First-principles data

Lu$_{2}$Bi$_{4}$O$_{9}$ (space group C2), at the lattice parameters of La$_{2}$Bi$_{4}$O$_{9}$
functional: PBEsol
remark: doubtful
hole conductivity effective mass (directional harmonic mean): 2.942 m_0

Cs2YScTe4 (space group P-3m1)
functional: HSE06
volumetric mass density: 5.006 g/cm^3
average nearest-neighbour interatomic distance: 3.226 angstrom
a-axis length: 4.442 angstrom
c-axis length: 17.66 angstrom
avg. NN distance at the Te site (3 neighbors): 3.043 angstrom

Rb$_{2}$LaInO$_{4}$ (space group P2/m)
functional: r2SCAN
volumetric mass density: 5.746 g/cm^3
average nearest-neighbour interatomic distance: 2.452 angstrom
a-axis length: 6.075 angstrom
b-axis lattice constant: 3.566 angstrom
c-axis length: 6.843 angstrom
cell angle beta (conventional cell): 107.7 degrees

CoFe3Ni4 (space group P4/mmm)
functional: PET-OMat-S (machine-learned potential)
volume per atom: 11 A^3/atom